Simulation summary

CCHCO* → CHC* + CO* on Ru(0001); r2SCAN+rVV10//rev-vdW-DF2 (remark: not checked against measurements); reaction energy (each species adsorbed separately) -0.59 eV
reaction Rh(hfac)(CO)2* + O* → Rh(CO)2* + CF3C(O)2CHC(CF3)O* on Rh(211), hfac: hexafluoroacetylacetonate; r2SCAN+rVV10//rev-vdW-DF2 (remark: this method puts whole depositions too far uphill; the slab's lower magnetic state isn't used); reaction energy (each species adsorbed separately) 0.09 eV
a-SiO$_{2}$ with a surface OH coverage of 4.1 per nm², reaction [C4H9O3P]H* + Ru(EtCp)(dmpd) → [C4H9O3P]Ru(EtCp)* + Hdmpd (Ru(EtCp)(dmpd) = (2,4-dimethylpentadienyl)(ethylcyclopentadienyl)ruthenium) at a full inhibitor layer of butylphosphonic acid (bound by BuPO3H2 + OH* → PC4H10O3* + H2O; 3.4 per nm²), less one molecule per cell,, 1.45 nm² supercell; r2SCAN+rVV10 (remark: not checked against measurements; one patch of a glass that a learned potential made; the slab has a lower form); reaction energy (from the separated reactants to the adsorbed products) -1.12 eV; reaction energy (from the separated reactants to the separated products) 0.80 eV
reaction Sc(CH3NC(CH3)NCH2)(Me-amd)2* → Sc(Me-amd)2* + CH3NC(CH3)NCH2* on Sc/Si-terminated ScSi(010) (axes c < a < b), Me-amd: N,N'-dimethylacetamidinate; r2SCAN+rVV10//rev-vdW-DF2 (remark: this method puts whole depositions too far uphill; the program warned about an electronic state); reaction energy (each species adsorbed separately) -0.25 eV
bare amorphous InGaZnO4, reaction AlMe2* → AlMe* + Me* (further dissociation; following AlMe3 → AlMe2* + Me*; the grafted Al is bonded to two O of the surface), 1.16 nm² surface cell; rev-vdW-DF2//r2SCAN+rVV10 (remark: not checked against measurements; one patch of a glass that a learned potential made); reaction energy -0.61 eV
elementary step Mo(C$_{6}$H$_{6}$)* → Mo* + C$_{6}$H$_{6}$* over the (110) facet of molybdenum with oxygen preadsorbed at 10.7 atoms nm⁻², surface cell area 1.12 nm²; r2SCAN+rVV10//rev-vdW-DF2 (remark: this method puts whole depositions too far uphill; the layer rearranges into a higher form than its reference, and a lower one may exist; the layer has a lower arrangement that the search missed); reaction energy (each species adsorbed separately) 0.88 eV
the reaction Rh(C2H4)2(Cp)* + H* → Rh(C2H4)2* + CpH* on Al/Rh-terminated RhAl(110); rev-vdW-DF2 (remark: this method puts whole depositions too far uphill); reaction energy (each species adsorbed separately) -1.57 eV
CNH* → CN* + H* on the N-terminated ε-TaN(10$\bar{1}$1) surface; optB88-vdW//rev-vdW-DF2 (remark: not checked against measurements); reaction energy (each species adsorbed separately) -0.75 eV
reaction Co(tmeda)* → Co(CH3N(CH2)CH2CH2N(CH3)CH3)* + H* on Al/Co-terminated CoAl(110), tmeda: tetramethylethylenediamine; RPBE//rev-vdW-DF2 (remark: this method puts whole depositions too far uphill; may include the slab's own magnetism); reaction energy (each species adsorbed separately) 0.40 eV
AlN(0001) with 75% of the surface Al atoms bearing NH$_{2}$ and 25% bearing NH$_{3}$, reaction N-H* + Mo(cht)(CO)3 → N-Mo(CO)3(cht·H)* (Mo(cht)(CO)3 = tricarbonyl(cycloheptatriene)molybdenum), 1.00 nm² supercell; rev-vdW-DF2//r2SCAN+rVV10 (remark: not checked against measurements; the polar slab has an unscreened field); reaction energy (from the separated reactants to the adsorbed products, with the surface annealed) 1.31 eV
fragmentation of adsorbed CH$_{3}$NCN into CH$_{3}$N and CN adspecies on Si-terminated CoSi$_{2}$(111); r2SCAN+rVV10//rev-vdW-DF2 (remark: not checked against measurements); reaction energy (each species adsorbed separately) 0.49 eV
clean InAs(001)-β2(2×4), reaction 2 As (top layer) → As2(g) + a dimer vacancy (desorption of a group V dimer) at the two atoms of one dimer (bare As and bare As), the dimer is a top one, 2.96 nm² cell; r2SCAN+rVV10 (remark: not checked against measurements; for the first to leave a perfect terrace); reaction energy (to the separated products) 2.94 eV
elementary step WCl$_{5}$* + H* → WCl$_{4}$* + HCl* on W(110); RPBE//rev-vdW-DF2 (remark: this method puts whole depositions too far uphill); reaction energy (each species adsorbed separately) 1.44 eV
Ir(CO)$_{3}$(ads) → Ir(CO)$_{2}$(ads) + CO(ads) on mixed-terminated (Al/Ir) IrAl(110); r2SCAN+rVV10//rev-vdW-DF2 (remark: this method puts whole depositions too far uphill); reaction energy (each species adsorbed separately) -0.62 eV
unpassivated MgO(100) surface, etch step *OH + *OH → *O + H2O(g) (H2O forming from OH and a neighbouring OH; once the site has reacted with 2 HBr), 1.41 nm² surface cell; rev-vdW-DF2//r2SCAN+rVV10 (remark: not checked against measurements; may include halogens' moves to other cations; other bonds change too; the initial surface may have a lower form); reaction energy (to the separated products, at the best site found) 1.69 eV
CHCHCHCC* dissociation into CHCHCH* and C2* on the Al-terminated θ-CuAl$_{2}$(001) surface; optB88-vdW//rev-vdW-DF2 (remark: not checked against measurements); reaction energy (each species adsorbed separately) 0.16 eV
Hf$_{2}$Si$_{2}$O$_{5}$N$_{2}$ (amorphous), reaction Si-N + HF → Si-F + H-N of one molecule with one Si-N bond, at one 1.78 Å bond picked for a low transition state and for a low product, with the attacked Si bonded to 3 O and 1 N, and the leaving N to 3 Si at angles of 116° and 120° to the bond; r2SCAN+rVV10 (remark: this method missed its lab check on reaction energies; a learned potential made the glass; the search is unsure in glasses with a metal; the molecule splits at another bond first); reaction energy (from the free gas and the empty glass, negative if favourable) -2.62 eV
the reaction SiH3N(C(CH3)(NCH3))(CH3)* → SiH2N(C(CH3)(NCH3))(CH3)* + H* on Ni-terminated δ-Ni2Si(100) (axes b < a < c); optB88-vdW//rev-vdW-DF2 (remark: not checked against measurements); reaction energy (each species adsorbed separately) -0.18 eV
reaction Ta(N(CH3)2)* → Ta(CH3NCH2)* + H* on Al-terminated Al3Ta(110); r2SCAN+rVV10//rev-vdW-DF2 (remark: this method puts whole depositions too far uphill); reaction energy (each species adsorbed separately) 0.39 eV
reaction Ni(Cp)* → Ni* + (Cp)* on Al/Ni-terminated NiAl(110) precovered with 12.8 Al per nm², surface cell area 0.94 nm²; RPBE//rev-vdW-DF2 (remark: this method puts whole depositions too far uphill; the surface itself rearranges); reaction energy (each species adsorbed separately) -0.39 eV
amorphous TiO2 with 4.1 OH per nm², reaction [C4H10O3P]H* + HfCl4 → [C4H10O3P]HfCl3* + HCl at a full inhibitor layer of butylphosphonic acid (bound by BuPO3H2 + OH* → PC4H10O3* + H2O; 3.4 per nm²), less one molecule per cell,, 1.46 nm² cell; ωB97M-V//r2SCAN+rVV10 (remark: not checked against measurements; one patch of a glass that a learned potential made; the reference layer relaxed to a lower form; the separated products may be too high); reaction energy (from the separated reactants to the separated products) -1.00 eV
bond-breaking step that turns adsorbed SiF$_{3}$ into adsorbed SiF$_{2}$ plus fluorine adatom on Co/Si-terminated CoSi(100); RPBE//rev-vdW-DF2 (remark: not checked against measurements); reaction energy (each species adsorbed separately) 0.53 eV
the reaction CH3N(CH3)CHO* → CH3N(CH3)CO* + H* on Cu(111); optB88-vdW//rev-vdW-DF2 (remark: not checked against measurements); reaction energy (each species adsorbed separately) 0.48 eV
SiCl(CH$_{3}$)$_{3}$* → SiCl(CH$_{3}$)$_{2}$* + CH$_{3}$* on Ir(111); optB88-vdW//rev-vdW-DF2 (remark: not checked against measurements); reaction energy (each species adsorbed separately) -1.00 eV